[HSE06 on r2SCAN geometries] Ga-Zn-O in the amorphous phase (Ga:Zn at. ratio 1:1), O atom (bonded to 2 Ga and 1 Zn; 2.84 Å from the defect) at an O vacancy holding one H (charge +1; as H on metal; the missing O was bonded to 1 Ga and 2 Zn; nearest metals Zn at 2.0 Å, Ga at 2.1 Å, Zn at 2.3 Å, Ga at 2.9 Å and Ga at 3.2 Å) (remark: such values missed their lab check; a learned potential made the glass): C_Q(¹⁷O) = 4.42 MHz
[r2SCAN molecular dynamics] initially clean MgO(100) in which O is replaced by 2 Cl, 0.7 per square nanometre, recoil ejection of MgCl from the surface, outward-normal kick to the whole MgCl group incl. shared ligands, 4 Mg-O and 3 Cl-Mg bonds to the surface, Mg 2.45 Å below the highest atom, 1.41 nm² cell, 0 K, one trajectory, 15.18 eV recoil: Ek of MgCl normal to the surface (t = 68.51 fs) = 3.27 eV, Ek of MgCl normal to the surface (t = 85.85 fs) = 2.09 eV, Ek of MgCl normal to the surface (t = 106.07 fs) = 1.30 eV, Ek of MgCl normal to the surface (t = 135.38 fs) = 0.77 eV
[DD-RSH-CAM] Zn4SeS3 (P-43m), interstitial Ru, an ordered alloy (remark: a lower state may be missing; this method missed its lab check): q_max (stable charge states) = 2 e, lowest stable charge state q = 0.00 e
[r2SCAN ΔSCF] Cu2O (#224), N(O)-Zn(Cu), charge 0, atom: N with 3 Cu at 1.82 Å and 1 Zn at 1.83 Å, part of the defect (remark: such values missed their lab check): N 1s XPS chemical shift vs. N on the O site (q = -1) = 0.92 eV, initial-state contribution to the N 1s core-level shift relative to substitutional N on the O site in charge state -1 = 0.88 eV, final-state component of the N 1s CLS (vs. N_O with q = -1) = 0.04 eV
[r2SCAN] Al2Cu (#140), suspended (101)-oriented film, 1.12 nm in thickness,, 18 atomic planes, both surfaces ending in Al 0.34 Å above the adjacent Cu plane as cut, ordered N overlayer adsorbed on the upper surface at 4.3 atoms nm⁻², current in the [1-1-1] direction at 300 K, from atomic-sphere projections (remark: partly reconstructed from the ideal cut): layer-resolved ballistic conductance fraction (layer 18 from the top, Al plane) = 3.9 %
[RPBE//r2SCAN+rVV10] a-SiO2 at a surface coverage of 4.1 OH/nm², reaction O-H* + WF6 → O-WF5* + HF (first ligand exchange), slab area 1.45 nm² per cell (remark: r2SCAN+rVV10 missed its lab check on barriers; one patch of a glass that a learned potential made): forward barrier, largest rise from a minimum to a saddle point = 0.86 eV, barrier height measured from the separated reactants = 1.08 eV, reverse barrier, largest rise from a minimum to a saddle = 0.82 eV
[r2SCAN] TiSi (Pnma), neutral Ti vacancy, rich limits set by the pure elements or spontaneous vacancies, ignoring other compounds (remark: not checked against measurements): formation energy in the Ti-rich limit = 3.43 eV, formation energy in the Si-rich limit = 1.82 eV
[LAK on r2SCAN geometries] In-Ga-O in the amorphous phase (In:Ga at. ratio 1:5), O atom (bonded to 3 Ga at 1.87 to 1.97 Å), defect-free quenched configuration #7 (remark: such values missed their lab check; a learned potential made the glass): C_Q(¹⁷O) = 4.10 MHz
[PBEsol] S substituting for Si at the coincidence NiSi2–TiN interface (Si-terminated NiSi2(111), N-terminated TiN(111)), solute coverage 1 atom per 0.88 nm², 7:12 coincidence cell, 10.9° rotation, TiN strained -2.8% and -2.8% (remark: the same calculation in r2SCAN missed its lab check; an idealized interface, with no sites tried inside the TiN; the fracture surfaces are metastable; the conductor would break within itself first): change in ideal work of separation per segregant atom, Rice-Wang thermodynamic model, segregant on the NiSi2 fracture surface (negative if embrittling) = -1.66 eV
[HSE06] an O vacancy with added S near the interface of amorphous SiO2 on amorphous InGaZnO4, 0.7 Å into the amorphous InGaZnO4 from interface 2 (remark: one site in one model; a metastable level; this method missed its lab check): (+1/0) charge transition level above the VBM of amorphous InGaZnO4 = 1.13 eV
[HSE06] GaAs, B(Ga)-Ga(As), charge -1, spin 1/2, about Cs symmetry, nucleus: As with 4 Ga at 2.45 to 2.46 Å, 4.1 Å from the atom with the most spin, mean of 2 alike: spin density integrated over the atom's Voronoi cell = 0.019 electrons, s contribution to the site's PAW-sphere spin magnetisation = 0.001 electrons, integrated p spin density inside the atomic PAW sphere = 0.009 electrons, d contribution to the site's PAW-sphere spin magnetisation = 0.001 electrons
[r2SCAN] HfSi2 (Cmcm), C49 structure, axes c < a < b, in tension along [010], other stresses relaxed: ε_trans along [100] at ε_axial = +1% = -0.2 %, ε_trans along [100] at ε_axial = +2.5% = -0.6 %, ε_trans along [100] at ε_axial = +5% = -1.1 %, ε_trans along [100] at ε_axial = +7.5% = -1.7 %, ε_trans along [100] at ε_axial = +10% = -2.1 %, ε_trans along [100] at ε_axial = +12.5% = -2.4 %
[HSE06] GaP, O(P)-Zn(Ga), lowest-energy structure taken separately for each charge (remark: the pair may not be bound; not checked against measurements): charge-state transition level (0/2-) referenced to the VBM = 1.97 eV, ∂(ε(0/-2) − E_VBM)/∂P = -6 meV/GPa, rate of change with pressure of EC − ET for the (0/-2) level = -14 meV/GPa
[binary-encounter-Bethe (BEB) theory on G0W0 levels//ωB97X-D3(BJ)] gaseous MoF5(OH), name: pentafluoro(hydroxo)molybdenum (remark: not checked against measurements): 200 eV total electron ionisation (EI) cross-section = 10.9 Å², 500 eV total electron ionisation (EI) cross-section = 7.21 Å², 1000 eV total electron ionisation (EI) cross-section = 4.60 Å²
[PBEsol] antipolar Pbca-HfO2 with 6.25% of the host cations replaced by yttrium and 1.56% of the oxygen sites left vacant to compensate, film constrained in plane to the (111) net of the polar phase, biaxially strained by -2%, own lowest-energy orientation, alloy modeled by one Hf30Y2O63 SQS (remark: not checked against measurements): shortest pseudocubic lattice parameter = 4.994 angstrom, intermediate-length cell edge in the pseudocubic setting = 5.035 angstrom, longest pseudocubic axis = 5.183 angstrom
[CCSD(T)//ωB97X-D3(BJ)] gaseous ZrO, name: zirconium monoxide (remark: a ground state's spin is unsure): adiabatic electron affinity Eea = 1.20 eV